Simulation summary

| Compound | Space group | System | Functional | Remark | Result | experimental value |
|---|---|---|---|---|---|---|
| tetragonal BaP₂Pd₂ | I4/mmm | started as I4/mmm | PW91 | - | average DOS within approximately ±0.2 eV of the Fermi level 0.398 states/eV per atom | - |
| cubic Co₄NbTi | F-43m | - | LAK | - | average DOS within approximately ±0.2 eV of the Fermi level 1.411 states/eV per atom | - |
| trigonal BaCd₂Sb₂ | P-3m1 | - | DFT (PBE) | doubtful | average DOS within approximately ±0.2 eV of the Fermi level 0.031 states/eV per atom | - |
| TiRuC | P-62m | - | DFT (PBE) | - | average DOS within approximately ±0.2 eV of the Fermi level 0.628 states/eV per atom | - |
| CdI2-type PtSe₂ | - | - | r2SCAN+D3(BJ) | doubtful: it relaxed to a cell whose proportions differ from the given one's by over 8% | average DOS within approximately ±0.2 eV of the Fermi level 0.112 states/eV per atom | - |
| monoclinic CrFeSi₂ | P2₁ | +3% uniaxial strain along [100] | rSCAN | - | average DOS within approximately ±0.2 eV of the Fermi level 0.597 states/eV per atom; spin polarization near the Fermi level -49.40 %; maximum site-projected spin moment 1.096 μB | - |
| tetragonal Ba₂O₆SnTa | P4/mmm | - | DFT (PBE) | - | average DOS within approximately ±0.2 eV of the Fermi level 0.097 states/eV per atom | - |
| rhombohedral Ta₄W₃ | R3m | - | r2SCAN+rVV10 | - | average DOS within approximately ±0.2 eV of the Fermi level 0.847 states/eV per atom | - |
| tetragonal Cu₂Sb₂Sr | P4/nmm | +1% biaxial strain in the (001) plane | LDA (VWN) | - | average DOS within approximately ±0.2 eV of the Fermi level 0.320 states/eV per atom | - |
| WNb2 | Fmmm | on the lattice of WMo2 | WC | - | average DOS within approximately ±0.2 eV of the Fermi level 0.724 states/eV per atom; avg. Fermi velocity v_F 6.811 10⁵ m/s | - |
| LaAl6 | Pm-3m | - | DFT-LDA | doubtful: differences from other cells or methods may come from unequal k-meshes, smearings or other settings | average DOS within approximately ±0.2 eV of the Fermi level 0.532 states/eV per atom | - |
| MnS | P4/nmm | at 2 GPa | AM05 | - | average DOS within approximately ±0.2 eV of the Fermi level 0.732 states/eV per atom; avg. Fermi velocity v_F 2.613 10⁵ m/s; spin polarization near the Fermi level -19.45 %; maximum site-projected spin moment 1.173 μB | MnS (α, Fm-3m) at ambient pressure: ordered moment 5 μB (for Mn, 4.2 K) |
| trigonal As₄GaSb₃ | P3m1 | - | DFT (PBEsol) | - | average DOS within approximately ±0.2 eV of the Fermi level 0.330 states/eV per atom | - |
| hexagonal CuRh | P-6m2 | -1% biaxial strain in the (0001) plane | SCAN | doubtful: the run may have ended in a false, metastable or unconverged electronic or spin state | average DOS within approximately ±0.2 eV of the Fermi level 1.294 states/eV per atom; avg. Fermi velocity v_F 2.830 10⁵ m/s; maximum site-projected spin moment 0.000 μB; strain energy 13.96 meV atom⁻¹ | - |
| rhombohedral BiCuO₂ | R-3m | - | DFT (PBE) | doubtful | average DOS within approximately ±0.2 eV of the Fermi level 0.129 states/eV per atom | - |
| tetragonal Ba₂F₂Ni₂OS₂ | I4/mmm | - | DFT (PBE) | - | average DOS within approximately ±0.2 eV of the Fermi level 0.534 states/eV per atom; spin polarization near the Fermi level 40.66 %; maximum site-projected spin moment 0.677 μB | - |
| TiVSi4 | Amm2 | - | DFT-LDA | - | average DOS within approximately ±0.2 eV of the Fermi level 0.503 states/eV per atom | - |
| trigonal Co₂OTe | P3m1 | +3.6% uniaxial strain along [11-20] | DFT (PBEsol) | - | average DOS within approximately ±0.2 eV of the Fermi level 0.743 states/eV per atom; avg. Fermi velocity v_F 1.813 10⁵ m/s; spin polarization near the Fermi level -29.42 %; maximum site-projected spin moment 2.057 μB; strain energy 3.905 meV atom⁻¹; uniaxial stress (+ tensile, − compressive) 2.421 GPa | - |
| rhombohedral C₃HfNZr₃ | R3m | - | MS2 | - | average DOS within approximately ±0.2 eV of the Fermi level 0.160 states/eV per atom | - |
| orthorhombic Li₂Se₂V | Fmm2 | - | PW91 | - | average DOS within approximately ±0.2 eV of the Fermi level 0.507 states/eV per atom; spin polarization near the Fermi level 99.91 %; maximum site-projected spin moment 2.912 μB | - |
| tetragonal Ba₂FeO₆Sn | P4/mmm | - | DFT-LDA | doubtful | average DOS within approximately ±0.2 eV of the Fermi level 0.103 states/eV per atom; spin polarization near the Fermi level 8.41 % | - |
| tetragonal NbO₆Pb₂Sn | P4/mmm | at 2.5 GPa | r2SCAN meta-GGA | - | average DOS within approximately ±0.2 eV of the Fermi level 0.340 states/eV per atom | - |
| hexagonal PtRu₃ | P-6m2 | -1.5% biaxial strain in the (0001) plane, other dimensions held | DFT (PBE) | - | average DOS within approximately ±0.2 eV of the Fermi level 1.010 states/eV per atom | - |
| HfTa2Nb2C5 | R3m | - | DFT (PBE) | - | average DOS within approximately ±0.2 eV of the Fermi level 0.294 states/eV per atom | - |